HSE06+D3(BJ)//r²SCAN+rVV10 predicts that a 4-atom Pt cluster adsorbed on Si(111) whose top Si atoms each carry one CH3 (lowest form found, unreacted with the surface) (remark: the same calculation in r2SCAN+rVV10 missed its lab check; rests on an intact structure that is metastable against reacting with the surface) has a per-atom atomisation energy of the adsorbed cluster into gas-phase atoms, leaving the clean slab of 2.89 eV and an energy required to break up into separate 2- and 2-atom clusters on the surface of 3.65 eV.
LAK on r²SCAN geometries predicts that an O atom (bonded to 1 Ga and 2 Zn; 2.92 Å from the defect) at interstitial H (charge +1; as a hydroxyl; nearest metals Ga at 2.2 Å, Zn at 2.3 Å, Zn at 2.4 Å, In at 3.1 Å and Ga at 3.1 Å) in low-density amorphous structure of InGaZnO4 at 4.75 grams per cubic centimetre (remark: such values missed their lab check; a learned potential made the glass; includes a lasting rearrangement of the glass) has a nuclear quadrupole coupling constant C_Q of ¹⁷O of 4.90 MHz.
r²SCAN gives the (V(La) + V(O)) complex in rhombohedral perovskite LaAlO3 (in its lowest form at each charge) (remark: rough, as the host's stress is far from linear; not checked against measurements) an algebraically smallest eigenvalue of P_ij, the elastic dipole tensor, in the -1 charge state with E_F at the valence-band edge (positive if the crystal expands) of -7.1 eV, an elastic dipole P_mid (intermediate eigenvalue, positive for outward expansion of the crystal), charge -1, E_F = VBM of -0.3 eV and a most positive principal value of the elastic dipole tensor for charge state -1, Fermi level pinned at the VBM (positive for an expansive defect) of 2.9 eV.
r²SCAN on r²SCAN+rVV10 geometries gives the adsorbed product of the step WF5* → WF4* + F* (earlier: WF6 dissociates at its bond to F) on pristine Ru(0001) (coverage 0.99 per nm²) (remark: the product may have lower forms) an adsorbate-modified work function of 5.45 eV.
DD-r²SCAN predicts that Ru migration by the interstitial mechanism in diamond-cubic Ge in Fd-3m (path: the lowest for long-range travel, charge 0) (remark: the same calculation in r2SCAN missed its lab check) has a migration volume ΔV_m = ∂E_m/∂P of 7.6 Å3, a dE_m/dε for in-plane biaxial strain, (001) plane (ε > 0 in tension, min. over orientations) of -69 meV/%, a highest slope of migration energy vs. tensile biaxial strain in the (001) plane among hop orientations of -24 meV/%, a minimum strain derivative of the migration barrier over orientations, uniaxial stress along [110] (tensile strain positive) of -47 meV/% and a largest (most positive) strain coefficient of the migration energy among orientations, under uniaxial tension along [110] of -4 meV/%.
HSE06-D3(BJ)//r²SCAN+rVV10 gives the reaction O-H* + Ru(chd)(CO)3 → O-Ru(CO)3(chd·H)* (Ru(chd)(CO)3 = tricarbonyl(1,3-cyclohexadiene)ruthenium) on hydroxylated monoclinic ZrO2(-111), with 4.5 bridging OH per nm² (1.33 nm² cell) (remark: not checked against measurements) a ΔE, separated reactants → adsorbed products of -0.39 eV.
r²SCAN gives the tetragonal (P42/nmc) phase of HfO2 doped with Ni on 3.12% of cation sites, with 1.56% of the O sites vacant for charge compensation (stress-free, one quasi-random Hf31NiO63 cell) (remark: not checked against measurements; the tetragonal cell is distorted, and is tetragonal only on average) a pseudocubic short-axis length of 5.071 Å, an intermediate pseudo-cubic cell parameter of 5.071 Å and a largest of the three pseudocubic cell lengths of 5.179 Å.
RPBE predicts that Cu substituting for Ir at the Σ5 (310)[001] symmetric tilt grain boundary in CsCl-type IrAl (one solute atom per 0.85 nm²) (remark: not checked against measurements) has a Rice-Wang strengthening energy per solute atom (positive = strengthening, negative = embrittling), solute left at its as-cleaved site of -0.16 eV.
r²SCAN on HSE06 geometries gives Fe(i) in wurtzite GaN (charge +2, spin 2, about Cs symmetry, nucleus: Ga with 4 N at 1.89 to 2.06 Å and 1 Fe at 2.52 Å, 2.52 Å from the atom with the most spin, mean of 2 alike) a N↑ − N↓ in the atom's Voronoi cell of -0.001 electrons.
r²SCAN+rVV10//rev-vdW-DF2 predicts that HfCl3 adsorbed on Hf/N-terminated HfN(100) (remark: the same calculation in rev-vdW-DF2 missed its lab check on binding energies) has a free energy of adsorption with harmonic vibrational contributions at 200 °C and 10 Pa of -3.11 eV, a free energy of adsorption with harmonic vibrational contributions at 300 °C and 10 Pa of -2.82 eV and a free energy of adsorption with harmonic vibrational contributions at 400 °C and 10 Pa of -2.53 eV.
r²SCAN-D4//ωB97X-D3(BJ) predicts that gaseous WO (name: tungsten monoxide) (remark: the singlet is spin-contaminated, so the true gap is probably about twice this; a ground state's spin is unsure) has a singlet–triplet electronic energy gap (E_S − E_T) of -0.03 eV.
r²SCAN predicts that Si-doped polar orthorhombic HfO2 (Pca2₁) with Si on 6.25% of cation sites (clamped to the polar phase's (111) plane at 0% biaxial strain, in its own lowest orientation, one quasi-random Hf30Si2O64 cell) (remark: not checked against measurements) has a relative energy with respect to the ferroelectric Pca2_1 film of 0.0 meV per formula unit.
ωB97M-V//r²SCAN+rVV10 predicts that the etch step (*O)3Si(OH) + HF(g) → (*O)3SiF + H2O(g) (HF replacing OH, with a neighbouring group of the surface as the proton's relay) on α-cristobalite SiO2(101) with 4.9 single silanols per nm² (1.63 nm² cell) (remark: not checked against measurements) has an adsorption energy E_ads prior to reaction, with negative values for exothermic adsorption of -0.63 eV, a reaction energy at infinite separation of both reactants and products of -0.23 eV, a ΔE (separated reactants → separated products, best site) of -0.32 eV, a ΔE from separated reactants to adsorbed products, prior to desorption of -0.48 eV and an E_des of the gaseous product of 0.25 eV.
r²SCAN + harmonic transition-state theory predicts that SiO2/GaN(1-100) interface with a nearby nitrogen vacancy (3.3 Å into the GaN from interface 1, total charge +2, reaction: H in the N vacancy → the vacancy + H on a nearby anion) (remark: one path at one site in one model; only H's modes are counted; no tunnelling; not checked against measurements) has a forward kinetic isotope effect, k_H/k_D, at 125 °C of 1.5, a forward kinetic isotope effect, k_H/k_D, at 400 °C of 1.4, a H/D KIE for the reverse step at 125 °C of 5.0 and a H/D KIE for the reverse step at 400 °C of 2.6.
r²SCAN+rVV10 gives the etch step (*NH)2(*O)Si(OH) + HF(g) → (*NH)(*O)SiF(OH) + *NH2 (HF breaking the Si-N back bond) on NH2/OH/NH-terminated a-Si2N2O (1.7, 3.4 and 3.4 groups/nm², respectively) (at the Si that starts bonded to O at 1.62, O at 1.66, N at 1.70 and N at 1.73 Å, whose 1.73 Å bond breaks, 1.18 nm² cell) (remark: not checked against measurements; its edge-sharing tetrahedra may be unusually reactive; one patch of a glass that a learned potential made; one site of one small amorphous model; the surface is metastable, as it has a lower form) a product energy minus the sum of the isolated reactant energies of -1.09 eV.
transition-state theory on r²SCAN+rVV10 gives one Kr atom in hydrogenated amorphous silicon carbide (a-SiC:H, 42 at.% H, Si40C44H60 cell) (at one cell's bottleneck, centred 1.64 Å from the nearest atom of the undisturbed glass, closest contact Kr to H 2.08 Å) (remark: not checked against measurements; the glass is a bond-switching model; uncertain by an order of magnitude or more; a real film may be far more permeable) a log10 of that cell's dilute-gas permeability in mol/(m s Pa) at 25 °C of -47.6, a log10 of that cell's dilute-gas permeability in mol/(m s Pa) at 200 °C of -35.3 and a log10 of that cell's dilute-gas permeability in mol/(m s Pa) at 400 °C of -29.1.
PBE0-D3(BJ)//ωB97X-D3(BJ) gives the Cr–I bond in gas-phase CrI (remark: not checked against measurements; includes a large, rough spin-orbit shift) a D_0 of 2.60 eV.
transition-state theory on r²SCAN+rVV10 with PBEsol's prefactor predicts that a single Cu adatom at a close-packed step, with Ta in every second site of its edge, of Cu(100) (remark: this method missed its lab check on barriers; the slab's magnetism may be an artefact; the added element's arrangement is assumed) has a hopping rate per path along the step edge, at its foot, at 25 °C of 3.4e+07 s⁻¹, a hopping rate per path along the step edge, at its foot, at 100 °C of 3.4e+08 s⁻¹, a hopping rate per path along the step edge, at its foot, at 250 °C of 4.8e+09 s⁻¹ and a hopping rate per path along the step edge, at its foot, at 400 °C of 2.1e+10 s⁻¹.
r²SCAN gives an In atom (neighbours O at 2.07, 2.19, 2.19, 2.20 and 2.21 Å; nearest metal Zn at 3.06 Å; 2.4 Å from the defect) at an O vacancy holding one H (charge 0; as H on metal; the missing O was bonded to 2 In and 1 Ga; nearest metals Zn at 1.7 Å, Ga at 1.9 Å, In at 2.4 Å, In at 2.5 Å and In at 3.8 Å) in amorphous mixed oxide of indium, gallium and zinc in the atomic proportions 1:2:1 (remark: a learned potential made the glass; it may ionize in a larger cell; this form is never the stable one in HSE06) a N_s↑ − N_s↓ in the atom's PAW sphere of 0.004 electrons, an atomic p spin population (PAW sphere) of 0.001 electrons and a net spin of d character in the atom's projector augmented-wave sphere of 0.001 electrons.
RPBE on rescaled r²SCAN geometries gives a self-supporting film (orientation (100), thickness 1.16 nm) of Ir in Fm-3m (6 atomic layers, with 6.7 O atoms/nm² adsorbed in an ordered layer on the top face, 300 K, current along [011]) (remark: not checked against measurements) a ballistic conductance per unit width at E − E_F = -0.2 eV of 18.5 G₀/nm, a ballistic conductance per unit width at E − E_F = -0.1 eV of 18.1 G₀/nm, a ballistic conductance per unit width at E − E_F = +0.1 eV of 19.2 G₀/nm and a ballistic conductance per unit width at E − E_F = +0.2 eV of 18.3 G₀/nm.
r²SCAN predicts that an In atom (bonded to 6 O at 2.12 to 2.37 Å) in amorphous In-Ga-Zn oxide (In:Ga:Zn = 3:2:1) (defect-free, quenched sample 1) (remark: such values missed their lab check, which had only other elements; a learned potential made the glass) has a quadrupole coupling constant C_Q of ¹¹⁵In of 286 MHz and a quadrupole asymmetry parameter η of 0.45.
LAK on r²SCAN geometries predicts that an O atom (bonded to 2 In and 2 Zn; 3.20 Å from the defect) at interstitial H (charge -1; as H on metal; nearest metals Zn at 1.6 Å, Zn at 1.9 Å, Zn at 2.6 Å, Zn at 2.8 Å and Zn at 2.9 Å) in amorphous mixed oxide of indium, gallium and zinc in the atomic proportions 1:1:4 (remark: such values missed their lab check; a learned potential made the glass; usually not the lowest form at this charge; includes a lasting rearrangement of the glass) has a nuclear quadrupole coupling constant C_Q of ¹⁷O of 1.80 MHz.
r²SCAN+rVV10 predicts that initially clean RuAl(110) after adsorption of 1.0 F atoms per nm² (1.00 nm² cell) (remark: from a provisional projection; r2SCAN+rVV10's magnetism here may be an artefact) has a mean ICOHP of the intact Al–Ru back bonds before modification, for surface Al bonded to 1 F of the added atoms of -1.89 eV and a final-state average ICOHP of the unbroken back bonds to Ru of surface Al atoms having 1 added F neighbors of -1.63 eV.
PBEsol ΔSCF on r²SCAN+rVV10 geometries gives a surface Al atom (bonded to 3 O, and to O of the adsorbate; 0.2 Å above the adsorbate-free surface's top heavy atom) beside reacted SiMe3(OMe) (split into C3H9OSi (on Al and O) and CH3 (on Al)) on pristine (0001) facet of α-phase Al2O3 (coverage 0.73 per nm²) (remark: its lab check passed, but had no case like this; its calibration, in a metal, may not carry over; other products may be lower) an E_B(Al 2p3/2) (adsorbate-free surface E_vac = 0, calibrated to one experimental line) of 78.40 eV.